Formula; Case; Method; Remark; d_min(Si–O) [Å]; Longest Si–O bond length [Å]; d(Si–O_ads) [Å]
a-SiO2 functionalized with OH at 4.1 groups/nm²; "surface Si atom (bonded to 3 O, and to O of the adsorbate; 1.6 Å below the adsorbate-free surface's top heavy atom) beside reacted Hf(OEt)4 (split into C6H15HfO3 (on O) and C2H5O (on Si)), θ = 0.34 nm⁻²"; r²SCAN+rVV10; "one small patch, and a learned potential made the glass; the surface is metastable, as it has a lower form; other products may be lower"; 1.61; 1.63; 1.64